First-principles data

According to r2SCAN on HSE06 geometries, a Ca(Zr)-H(i) pair in monoclinic ZrO2 (charge 0, spin 1/2, about C1 symmetry, nucleus: O with 1 H at 1.83 Å, 2 Zr at 2.02 to 2.09 Å and 1 Ca at 2.25 Å, 2.77 Å from the atom with the most spin) (remark: this charge is never the stable one) has a quadrupole coupling eQVzz/h of ¹⁷O of 1.58 MHz and a net spin on the atom (in its Voronoi cell) of 0.021 electrons.
At the r2SCAN on HSE06 geometries level, a W(Hf)-H(i) pair in ordered Hf0.5Zr0.5O2 [Pc, monoclinic] (polar orthorhombic phase, Hf and Zr in alternate (001) planes, charge -1, spin 1, about C1 symmetry, nucleus: O with 1 Hf at 2.03 Å and 2 Zr at 2.03 to 2.13 Å, 2.93 Å from the atom with the most spin) shows a quadrupole coupling eQVzz/h of ¹⁷O of 0.88 MHz and a net spin on the atom (in its Voronoi cell) of 0.015 electrons.
At the PBEsol on HSE06 geometries level, the point defect Bi(Hf) in baddeleyite-type HfO2 (charge 0, spin 1/2, about C1 symmetry, nucleus: O with 2 Hf at 2.06 to 2.07 Å and 1 Bi at 2.19 Å, 2.19 Å from the atom with the most spin) (remark: this charge is never the stable one; the sign means little, as η is near 1) shows a quadrupole coupling eQVzz/h of ¹⁷O of -2.17 MHz.
At the r2SCAN on HSE06 geometries level, the point defect Na(Mg) in MgO (charge 0, spin 1/2, about Cs symmetry, nucleus: O with 5 Mg at 2.02 to 2.12 Å and 1 Na at 2.21 Å, 3.09 Å from the atom with the most spin, mean of 2 alike) (remark: HSE06, which gave the structure, may spread the hole too far; its structure isn't quite that of the measured centre) shows a quadrupole coupling eQVzz/h of ¹⁷O of 1.53 MHz and a net spin on the atom (in its Voronoi cell) of 0.041 electrons.
At the hybrid DFT (HSE06) level, F on O's site next to Y on Ti's site in anatase TiO2 [I41/amd] (charge +1, spin 1/2, about C2v symmetry, nucleus: O with 3 Ti at 1.92 to 1.99 Å, 2.69 Å from the atom with the most spin, mean of 4 alike) (remark: a lower, rearranged state exists; the sign means little, as η is near 1) shows a quadrupole coupling eQVzz/h of ¹⁷O of 1.18 MHz and a field-gradient asymmetry η of 0.96.
According to DD-PBE0 on HSE06 geometries, an In(Ga)-S(O) pair in monoclinic Ga2O3 (charge +1, spin 1/2, on the O site with 3 Ga at a mean 1.91 Å and the Ga site with 6 O at a mean 2.00 Å, about C1 symmetry, nucleus: O with 3 Ga at 1.89 to 2.09 Å, 2.39 Å from the atom with the most spin) (remark: this charge is never the stable one; the sign means little, as η is near 1) has a quadrupole coupling eQVzz/h of ¹⁷O of 4.47 MHz.
At the hybrid DFT (HSE06) level, the point defect Ir(Zn) in ZnO (charge +1, spin 1, about Cs symmetry, nucleus: O with 3 Zn at 1.96 to 2.04 Å and 1 Ir at 2.01 Å, 2.01 Å from the atom with the most spin, mean of 2 alike) (remark: the sign means little, as η is near 1) shows a quadrupole coupling eQVzz/h of ¹⁷O of -3.23 MHz and a field-gradient asymmetry η of 0.98.
At the r2SCAN on HSE06 geometries level, Re on Al's site in α-Al2O3 [R-3c] (charge +2, spin 1, about C1 symmetry, nucleus: O with 1 Re at 1.88 Å and 3 Al at 1.89 to 2.12 Å, 1.88 Å from the atom with the most spin) shows a quadrupole coupling eQVzz/h of ¹⁷O of -2.32 MHz and a net spin on the atom (in its Voronoi cell) of 0.085 electrons.
According to r2SCAN on HSE06 geometries, a vacancy of O next to a vacancy of O in ZrSiO4 [I41/amd] (charge -3, spin 1/2, about C1 symmetry, nucleus: O with 1 Si at 1.71 Å and 2 Zr at 2.12 to 2.20 Å, 3.9 Å from the atom with the most spin) has a quadrupole coupling eQVzz/h of ¹⁷O of -2.99 MHz and a net spin on the atom (in its Voronoi cell) of -0.005 electrons.
At the r2SCAN on HSE06 geometries level, a Si(Hf)-Si(Hf) pair in zircon-type HfSiO4 (charge +1, spin 1/2, about C1 symmetry, nucleus: O with 1 Si at 1.63 Å and 2 Hf at 2.12 to 2.28 Å, 2.8 Å from the atom with the most spin) shows a quadrupole coupling eQVzz/h of ¹⁷O of 2.60 MHz and a net spin on the atom (in its Voronoi cell) of 0.029 electrons.
According to r2SCAN on HSE06 geometries, the point defect Cu(Y) in cubic Y2O3 [Ia-3, cubic] (charge +2, spin 1, on the Y site with 6 O at a mean 2.28 Å, about C1 symmetry, nucleus: O with 1 Cu at 1.90 Å and 3 Y at 2.30 to 2.51 Å, 2.94 Å from the atom with the most spin) (remark: a lower, rearranged state exists) has a quadrupole coupling eQVzz/h of ¹⁷O of -6.84 MHz and a net spin on the atom (in its Voronoi cell) of 0.049 electrons.
At the r2SCAN on HSE06 geometries level, Co on Ti's site in tetragonal SrTiO3 [I4/mcm] (charge 0, spin 1/2, about C1 symmetry, nucleus: O with 1 Co at 1.91 Å, 1 Ti at 1.98 Å and 4 Sr at 2.66 to 2.77 Å, 1.91 Å from the atom with the most spin) (remark: some of the distortion may be the host's own) shows a quadrupole coupling eQVzz/h of ¹⁷O of -6.11 MHz and a net spin on the atom (in its Voronoi cell) of -0.038 electrons.
At the r2SCAN on HSE06 geometries level, the point defect Zr(La) in hexagonal La2O3 (charge 0, spin 1/2, about Cs symmetry, nucleus: O with 1 Zr at 2.15 Å and 3 La at 2.32 to 2.37 Å, 2.15 Å from the atom with the most spin) (remark: this charge is never the stable one; the sign means little, as η is near 1) shows a quadrupole coupling eQVzz/h of ¹⁷O of -1.17 MHz.
At the r2SCAN on HSE06 geometries level, Li on Zn's site next to Li on Zn's site in InGaZnO4 [P2/m] (Ga and Zn ordered in rows, charge -1, spin 1/2, about Cs symmetry, nucleus: O with 1 Li at 1.95 Å and 3 In at 2.12 to 2.14 Å, 2.87 Å from the atom with the most spin, mean of 2 alike) shows a quadrupole coupling eQVzz/h of ¹⁷O of 2.76 MHz and a net spin on the atom (in its Voronoi cell) of 0.030 electrons.
At the r2SCAN on HSE06 geometries level, the point defect Zn(Sn) in cassiterite (SnO2) (charge -1, spin 1/2, about Cs symmetry, nucleus: O with 2 Sn at 2.13 to 2.16 Å and 1 Zn at 2.28 Å, with the most spin) shows a quadrupole coupling eQVzz/h of ¹⁷O of -10.6 MHz and a net spin on the atom (in its Voronoi cell) of 0.765 electrons.
At the r2SCAN on HSE06 geometries level, a Sn(Si)-Li(i) pair in alpha-quartz SiO2 [P3221, trigonal] (charge 0, spin 1/2, about C1 symmetry, nucleus: O with 1 Si at 1.59 Å and 1 Sn at 1.96 Å, 1.96 Å from the atom with the most spin) shows a quadrupole coupling eQVzz/h of ¹⁷O of -4.12 MHz and a net spin on the atom (in its Voronoi cell) of 0.102 electrons.